First-principles data

An O atom (bonded to 1 In, 1 Ga and 2 Zn; 2.94 Å from the defect) at interstitial H (charge +1; as a hydroxyl; nearest metals Zn at 2.5 Å, Zn at 2.5 Å, In at 2.8 Å, Zn at 3.4 Å and In at 3.5 Å) in low-density amorphous InGaZnO4 (5.53 g/cm³) was studied in HSE06 on r²SCAN geometries (remark: such values missed their lab check; a learned potential made the glass), where its quadrupole coupling C_Q of ¹⁷O equals -2.78 MHz.